Simulation summary

PBEsol ΔSCF on r2SCAN geometries run on TiN(001)/a-HfO2/TiN(001) (+5.2 O/nm²), Ti atom (bonded to 1 C at 1.99 Å and 5 N at 2.09 to 2.32 Å; bonded to the added C; 2.0 Å into the electrode from the electrode's outer plane) at interstitial C (in the electrode's outer plane) in a stack (remark: atoms' shifts narrowly missed their lab check; one small model of the interface; the stack has a lower, rebuilt form; includes a wider rearrangement of the stack; atoms move off their sites) finished: titanium 2p3/2 photoelectron binding energy Eb below the Fermi level, calibrated to one experimental reference line = 455.43 eV, Ti 2p XPS chemical shift from the mean line of the electrode interior in the defect-free stack = -0.08 eV, Ti 2p initial-state shift with respect to the average binding energy in the electrode interior of the defect-free stack = -0.27 eV, core-hole relaxation part of the Ti 2p chemical shift with respect to the average line inside the electrode in the pristine structure = 0.19 eV
r2SCAN+rVV10 run on H-passivated 4H-SiC(000-1), reaction NH3(g) + H* → NH2* + H2(g) (exchange with a surface group; the two bonds swap partners) at a surface C atom, 0.98 nm² supercell finished: transition-state interatomic distance of the N–C bond made in the reaction = 4.76 Å, TS distance between the two H atoms that become bonded = 0.76 Å, TS bond length of the N–H bond that is cleaved = 2.16 Å, TS bond length of the C–H bond that is cleaved = 2.34 Å, lower bound on the imaginary frequency of the transition state = 55 cm-1
HSE06 (relaxed in HSE06) run on amorphous indium zinc oxide (5:1 In:Zn) with one O replaced by F, EF = EC, with ½F2 and ½O2 as reference states (remark: a learned potential made the glass; not checked against measurements; some sites trap no further electrons) finished: standard deviation of the defect formation energy across sites (q = +1) = 0.24 eV
r2SCAN+rVV10//rev-vdW-DF2 run on cleavage of CHOH* into CH* and OH* on δ-Ni2Si(100) terminated by Ni (axis convention b < a < c) (remark: not checked against measurements) finished: reaction energy with each species adsorbed separately = -0.92 eV
r2SCAN on r2SCAN+rVV10 geometries run on bare amorphous InGaZnO4, surface O atom (bonded to Ga and In, and to Zn of the adsorbate; 0.1 Å below the adsorbate-free surface's top heavy atom) beside intact adsorbed ZnCl2, coverage 0.86 per nm² (remark: one small patch, and a learned potential made the glass) finished: initial-state Bader charge of O (no core hole) = -1.23 e, final-state partial charge on O from Bader analysis, including the charge of the core hole = -0.76 e
r2SCAN+rVV10 on r2SCAN geometries run on an extra Ru atom in phosphosilicate glass with one P to eight Si, charge -1, Fermi level at mid-gap, mean over cells' lowest sites (remark: not checked against measurements; the glass is a bond-switching model) finished: E_sol (ref. bulk Ru) = 5.29 eV, solution energy relative to a free ruthenium atom = -1.38 eV
PBEsol on HSE06 geometries run on rutile TiO2 (space group P42/mnm), interstitial H, charge 0, spin 1/2, about C1 symmetry, nucleus: O with 3 Ti at 1.88 to 1.98 Å, 1.98 Å from the atom with the most spin finished: isotropic part of the ¹⁷O hyperfine tensor = 4.57 MHz, anisotropic ¹⁷O hyperfine coupling constant b (A∥ = a + 2b) = -2.32 MHz, oxygen-17 quadrupole coupling constant (QCC) = 0.86 MHz, integrated spin magnetization in the atom's Voronoi volume = 0.014 electrons
DFT-PBEsol run on one Ni adatom on pseudomorphic 2 ML Ni/Cu(111) (remark: the added element's arrangement is assumed) finished: nearest Ni neighbor distance in the transition-state geometry of the most favorable hop = 2.20 Å, transition-state height above the clean surface's topmost atom, for the lowest-barrier hop = 1.64 Å, Bader charge at the saddle point for the most favorable hop = 0.06 e, unsigned Hirshfeld spin moment of the adatom in the transition state for the easiest hop = 0.85 Bohr magnetons
HSE06 on r2SCAN+rVV10 geometries run on free-standing ZrO2 slab (parent phase: monoclinic P21/c, orientation: (100), cation layers: 6), H2O adsorbed on both faces, 3 per 28 Å² on each (remark: this method missed its lab check; some molecules are loosely bound and turn easily; sensitive to the arrangement of H; the k-mesh can miss a band edge) finished: ionization energy from the bulk VBM averaged over both surfaces = 7.33 eV
DFT-r2SCAN run on amorphous In-Zn oxide (In:Zn = 1:1), O atom (bonded to 2 In and 2 Zn; 3.20 Å from the defect) at an O vacancy holding one H (charge -1; as H on metal; the missing O was bonded to 3 In and 1 Zn; nearest metals In at 1.7 Å, In at 2.3 Å, In at 2.5 Å, In at 2.5 Å and Zn at 3.5 Å) (remark: not checked against measurements; a learned potential made the glass; it may ionize in a larger cell; metals trap two of the electrons, and in HSE06 such forms are almost never as stable as charge +1; without the cell's charged background, about 0.2 eV higher per unit of positive charge; with the core hole its sign may differ) finished: initial-state ΔBE(O 1s) vs. the O mean in the defect-free film = -0.22 eV, defect-induced initial-state shift in the O 1s binding energy of the same atom = -0.23 eV
r2SCAN ΔSCF run on Si-I, complex formed by nitrogen at a substitutional site and indium at a substitutional site, charge 0, atom: N with 3 Si at 1.91 to 1.92 Å and 1 In at 2.51 Å, part of the defect (remark: such values missed their lab check; one k-point can split like atoms by about 0.3 eV) finished: N 1s XPS chemical shift vs. N on the Si site (q = -1) = 1.20 eV, N 1s initial-state CLS vs. N_Si (q = -1) = 1.36 eV, final-state relaxation contribution to the N 1s BE shift (reference: N on the Si sublattice at charge -1) = -0.16 eV
B3LYP-D4/C-PCM with 12 explicit outer waters run on [VO(H2O2)(O2)2]− in water, roughly pentagonal pyramidal, singlet, ligand bound by 4 O and 1 OH, protonated at O and coordinated O; ligand, in any protonation state: peroxide finished: mean vanadium–ligand oxygen bond length = 1.870 Å, mean bond length from V to the ligand's OH = 2.047 Å, mean V–oxo bond distance = 1.607 Å, no. of H-bonds donated to outer H₂O = 2, H-bond count with outer waters (solute as acceptor) = 7
DFT-PBEsol run on monoclinic (P21/c) ZrO2 with Lu on 3.12% of the cation sites and Ta on 3.12% of the cation sites, stress-free, one quasi-random Zr30LuTaO64 cell (remark: not checked against measurements) finished: calculated energy gap (counting any defect levels) = 3.5 eV
rev-vdW-DF2 run on SiClI2* ⟶ SiClI* + I* at the Si-terminated (011) facet of PtSi (lattice constants b < a < c) (remark: this method missed its lab check; a bond is so stretched that an adsorbate may be little more than its pieces; further bonds break past the saddle) finished: energy barrier for the surface reaction from the adsorbed initial state = 0.04 eV
DFT-HSE06 run on Al replacing Ga, with added F, close to the interface of the a-SiO2/a-InGaZnO4 heterostructure, model no. 2, in the amorphous InGaZnO4, 4.1 Å away from interface 1 (remark: one site in one model; a metastable level; the glass itself may hold the carrier; includes a wider rearrangement of the stack; this method missed its lab check) finished: thermodynamic transition level ε(+1/0) relative to the valence band maximum of amorphous InGaZnO4 = 1.75 eV, thermodynamic transition level ε(0/-1) relative to the valence band maximum of amorphous InGaZnO4 = 0.62 eV
r2SCAN ΔSCF on r2SCAN+rVV10 geometries run on clean (100) facet of the cubic polymorph of TaN (distorted structure), surface Ta atom (bonded to 5 N, and to F of the adsorbate; 0.5 Å below the adsorbate-free surface's top heavy atom; one of 2 alike) beside reacted F2 (split into 2 × F (on Ta)), adsorbate coverage of 0.65 per nm² (remark: its lab check passed, but had no case like this; the thin slab distorts; the surface is metastable, as it has a lower form; the slab is probably too thin, so it may be 0.4 eV off; its calibration, in a metal, may not carry over; other products may be lower) finished: binding energy of the Ta 4f7/2 photoemission line (zero at the Fermi level, calibrated using one measured line) = 24.33 eV
TASK run on carbon interstitial (C_i) in the vicinity of the SiO2–4H-SiC(11-20) interface, at a depth of 4.7 Å in amorphous SiO2 from interface 1, first shell of 2 O + 1 Si for defect charge +2 and 1 O + 2 Si for -2 (remark: one site in one model; includes a wider rearrangement of the stack; not converged with the cell's size; the same calculation in HSE06 missed its lab check) finished: effective Hubbard correlation energy U of the defect at charge -1 = 0.22 eV
r2SCAN+rVV10 run on substrate-free film of 4 cation layers cut parallel to (001) from crystalline GeO2 of the α-PbO2 structure type (Pbcn), clean slab, indexed to a 4.3 × 5.3 × 4.8 Å bulk cell (remark: this method missed its lab check; it may have no barrier to the lower form; only metastable) finished: expansion (+) or contraction (−) of the 1–2 cation layer spacing relative to bulk (numbering starts at the outermost layer, both faces averaged) = -3.0 %, expansion (+) or contraction (−) of the 2–3 cation layer spacing relative to bulk (numbering starts at the outermost layer, both faces averaged) = 1.9 %
B2GP-PLYP-D3(BJ)//ωB97X-D3(BJ) run on the gas-phase dissociative ionization e⁻ + SnF4(py) → SnF3(py)⁺ + F + 2 e⁻, py: pyridine (remark: not checked against measurements) finished: thermochemical onset at 0 K = 11.76 eV
PBE0-D3(BJ)//ωB97X-D3(BJ) run on gaseous SnHEt, name: ethylhydridotin (remark: not checked against measurements) finished: vertical IE = 8.10 eV, first adiabatic ionization energy = 7.75 eV, EA_v = 0.95 eV, EA_ad = 1.03 eV, vertical detachment energy of the anion = 1.04 eV
RPBE//rev-vdW-DF2 run on reaction cyclo[CH(CH(CH3)2)CH2CH2CH(CH3)CH2CH2]* → cyclo[C(CH(CH3)2)CH2CH2CH(CH3)CH2CH2]* + H* on Ru(10-11) (remark: not checked against measurements) finished: reaction energy with each species adsorbed separately = 0.40 eV
PBEsol + transition-state theory with r2SCAN vibrations run on copper vacancy at the aluminum/copper-terminated (20-1) face of CuAl in the C2/m structure, topmost atoms moved to the most stable positions found in the ideal cut's cell, axes with β = 125° (remark: the same calculation in r2SCAN missed its lab check on pure metals' adatoms; this form of the face wouldn't be stable in equilibrium) finished: log10 of the single-defect diffusivity in the [0-10] direction in cm² s⁻¹ at 300 °C = -8.9
PBE0-D3(BJ)//ωB97X-D3(BJ) run on dissociative electron ionisation of an isolated BH(AsH3) molecule into BH⁺, neutral AsH3 and 2 outgoing electrons (remark: not checked against measurements; a ground state's spin is unsure; a species has a lower, rearranged form; the neutral has a lower form) finished: thermochemical onset at 0 K = 10.36 eV
r2SCAN with semicore states run on amorphous In-Ga oxide (In:Ga = 1:5), Ga atom (bonded to 4 O at 1.82 to 1.88 Å) (the 2nd highest in coupling of 3 such), defect-free, quenched sample 1 (remark: such values missed their lab check; a learned potential made the glass) finished: nuclear quadrupole coupling constant C_Q of ⁷¹Ga = -14.7 MHz
PBEsol on r2SCAN geometries run on gallium phosphide GaP (space group F-43m, cubic), (110) APB, after a lateral shift from the ideal structure, 2% in-plane biaxial compressive strain (remark: not checked against measurements) finished: fault energy per unit area = 524 mJ/m²
r2SCAN with HSE06 band edges run on alpha-Si3N4 (space group P31c), O on N's site, on the 6c site with 3 Si neighbours at a mean 1.73 Å, with the pure elements as reservoirs (remark: not checked against measurements) finished: defect formation enthalpy with the Fermi energy at midgap = -0.71 eV, ground-state defect charge for EF − EV = Eg/2 = 1 e
B2GP-PLYP-D3(BJ)//ωB97X-D3(BJ) run on gas-phase dissociative electron attachment e⁻ + SiPhCl3 → SiCl3⁻ + Ph (remark: not checked against measurements) finished: thermochemical onset at 0 K = 1.58 eV
RPBE//rev-vdW-DF2 run on surface reaction CHOH_ads → CH_ads + OH_ads on CoSi2(111), Si termination finished: energy barrier for the surface reaction from the adsorbed initial state = 0.57 eV
LDA + Kubo-Greenwood on PBEsol geometries run on tantalum nitride Ta2N (space group P-3m1, trigonal), C randomly substituted for N, N-site fraction 36%, overall site fraction 12.1/100, no phonons, direction-averaged (remark: not checked against measurements; the extrapolation to zero broadening is over 20% unsure; may be somewhat high, as the method gives the perfect crystal a resistivity too) finished: residual electrical resistivity = 5.4 uOhm cm, specific residual resistivity of the defects ρ0/c = 0.45 μΩ cm per % of sites
DFT-PBEsol run on α-cristobalite SiO2(101) surface with 4.9 single silanol groups per nm², band of the symmetric C-H stretch of CH3 bonded to Si (2 modes per cell) at the reacting site after the step O-H* + SiMe2(NMe2)2 → O-SiMe2(NMe2)* + HNMe2, 1.6 nm² surface cell (remark: such values missed their lab check in r2SCAN+rVV10; the product may have lower forms) finished: intensity-weighted mean harmonic frequency = 2951 cm-1
DFT-PBEsol run on 2D SnS (monolayer, SnS prototype), at -2% strain along the zigzag axis with the other axis held, in a form with no polar shift, on the polar form's lattice (remark: not checked against measurements) finished: energy relative to the polar phase = 1.79 meV per 4-atom cell
rev-vdW-DF2 run on tricarbonyl(2,3-dimethylbutadiene)ruthenium adsorbed on W(110), with half a layer of O in threefold hollows (2×1), coverage 0.88 per nm², reacted: split into RuC8H10O2 (on W) and CO (on W), 1 Ru-C bond opened (remark: not checked against measurements; other products may be lower) finished: reactive adsorption energy from the gas (negative if exothermic) = -1.61 eV